Simulation summary

Task: estimate the GGA-PBEsol result for ordered Sr0.25Ca0.75Se [Imma, No. 74].
Answer: formation energy per atom -2.04 eV/atom

Q: What does r²SCAN give for a Nb-on-Mo substitution (NbMo) (site 2 of 4) in Ta2Mo3 [P4/mmm, No. 123] (8.33% Nb)?
A: The N(E) within ~0.4 eV of E_F is 0.668 states/eV per atom.

Q: What does r²SCAN give for As substituting for Te (site 2 of 3) in 1T'-TaTe2 [C2/m] (1 in 18) (remark: doubtful: it includes the strain energy of another functional's geometry)?
A: The substitution energy E_sub is 0.34 eV.

Q: What does r²SCAN give for Sc4ZrTaCo6 [I4/mmm, No. 139]?
A: The bulk modulus B is 123 GPa.

Task: estimate the PBEsol+SOC result for a Ti2Mn3Si(10-10) slab [P63/mmc, No. 194] (4.1 Å film).
Answer: work function Φ 4.13 eV

Task: estimate the TASK result for a K2IrCl2Br4(001) slab [C2/m, No. 12] (11.7 Å film).
Answer: work function Φ 6.01 eV

Task: estimate the HSE result for a SrTeO4(010) slab [P2/c, No. 13] (12.1 Å film).
Answer: ionization potential 6.58 eV

Task: estimate the vdW-DF-C09 result for Ca2Co4Ge3P [P4mm, No. 99].
Answer: N(E) within ~0.4 eV of E_F 0.625 states/eV per atom, spin polarisation of the electronic states near the Fermi level 5.67 % and largest local magnetic moment (spin contribution) 0.291 μB

Task: estimate the MS-B86bl result for a Ta3C2(10-11) slab [R-3c, No. 167] (9.0 Å film).
Answer: calculated E_gap 0.00 eV

Q: What does r²SCAN give for a Mg2Pd4In3(11-20) slab [P-3m1, No. 164] (6.8 Å film)?
A: The N(E) within ~0.2 eV of E_F is 0.387 states/eV per atom.

Task: estimate the r²SCAN result for a Ta-on-Zr substitution (TaZr) (12-fold site) in Zr5Te4 [I4/m, No. 87] (10% Ta).
Answer: unit cell dimension a 10.77 Å, cell parameter along the c axis 3.884 Å, average distance from the dopant site to its 12 nearest neighbors 3.098 Å and change in average atomic volume -1.508 %

Q: What does GGA-PBEsol give for a Ca2W2N5(001) slab [C2/m, No. 12] (17.1 Å film)?
A: The work function Φ is 3.04 eV.

Task: estimate the r²SCAN result for a neutral Mg antisite on the Y site (MgY) in Mg3Y3Au2Cu [P31m, No. 157] (27-atom cell).
Answer: N(E) within ~0.4 eV of E_F 0.699 states/eV per atom

Q: What does GGA-PBEsol give for AgBC4PN3 [R3m, No. 160]?
A: The static k value is 3.3.

Q: What does MS1 give for a Na substitutional on Sc in C1 Sc2 [#164] (substitution level 1/18)?
A: The N(E) within ~0.4 eV of E_F is 0.662 states/eV per atom.

Q: What does DFT-LDA give for a neutral missing Zr atom (VZr) in Y3Zr2N4 [P-3m1, No. 164] (36-atom cell)?
A: The N(E) within ~0.4 eV of E_F is 0.447 states/eV per atom.

Q: What does PET-OMat-S (machine-learned potential) give for Cs2AgCuBr6 [I4/mmm, No. 139]?
A: The VRH shear modulus G is 5.56 GPa, the Hill-averaged Young's modulus is 14.29 GPa, the elastic modulus C11 is 23.44 GPa, the elastic modulus C12 is 11.12 GPa, the elastic modulus C13 is 3.89 GPa and the elastic modulus C33 is 17.66 GPa.

Task: estimate the HSE result for a K2PtH4(100) slab [P42/mnm, No. 136] (5.6 Å film).
Answer: calculated E_g^dir 4.207 eV

Q: What does HSE give for a (010)-oriented slab of Au6Ag5Sn (about 9 Å thick ({11-20} on the underlying hexagonal axes), with Cu for the outermost Ag)?
A: The N(E) within ~0.2 eV of E_F is 0.234 states/eV per atom.

Task: estimate the PET-MAD-S 1.6 (machine-learned potential) result for Mg2PdAl [P63/mmc].
Answer: bulk modulus B 81 GPa

Task: estimate the DFT-LDA result for a Li4ZnN2(11-20) slab [R-3m, No. 166] (7.2 Å film).
Answer: calculated E_gap 1.42 eV

Task: estimate the vdW-DF3-opt1 result for an Au-on-Pd substitution (AuPd) in Ca2PtPdSn4 [Amm2, No. 38] (1 in 4) (remark: doubtful: it includes the strain energy of another functional's geometry).
Answer: substitution energy E_sub 0.68 eV

Task: estimate the PBEsol+DMFT result for TaPd [P4/nmm, No. 129].
Answer: largest lasting magnetic moment of any d shell in the paramagnetic regime 0.000 μB, max. d-shell μ_inst 0.820 μB and quasiparticle mass renormalisation 1.008

Task: estimate the EAM (force field) result for Fe4Co4Pt [Imm2, No. 44].
Answer: bulk modulus B 160 GPa

Q: What does r²SCAN give for a Bi-on-Y substitution (BiY) (next to 1 C, 2 P and 3 S) in Y8CP3S4 [R-3m, No. 166] (1 in 16)?
A: The N(E) within ~0.4 eV of E_F is 0.271 states/eV per atom.

Q: What does DFT-LDA give for ScCoH3 [Cmcm, No. 63] (remark: doubtful: it includes the strain energy of another functional's geometry)?
A: The formation energy per atom is -0.67 eV/atom.

Task: estimate the r2SCAN+SOC result for a B-on-Ga substitution (BGa) in ordered In0.75Ga0.25P [P-4m2, No. 115] (1 in 4).
Answer: substitution energy E_sub 1.98 eV

Q: What does MACE-MPA-0 (machine-learned potential) give for a Sn-on-Sb substitution (SnSb) in Y8Sb3Te4S [R-3m, No. 166] (1 in 6)?
A: The substitution energy E_sub is 0.70 eV.

Task: estimate the HSE result for Sn3Se4 [R-3m, No. 166].
Answer: calculated E_gap 0.00 eV

Q: What does vdW-DF-cx give for a NiCu(001) slab [C2/m, No. 12] (17.0 Å film) (remark: doubtful: it includes the strain energy of another functional's geometry)?
A: The surface energy per unit area is 2.56 J m⁻².

Task: estimate the GGA-PBEsol result for a (10-10)-oriented slab of ScInTe2 (about 11 Å thick (on the ordered crystal's own axes)).
Answer: unit cell dimension a 4.143 Å, unit-cell edge length b 23.43 Å, average nearest-neighbor distance 2.871 Å and thickness between the outermost atoms 9.931 Å

Q: What does DFT-LDA give for In2CrO6 [I-42m, No. 121]?
A: The calculated E_gap is 1.60 eV.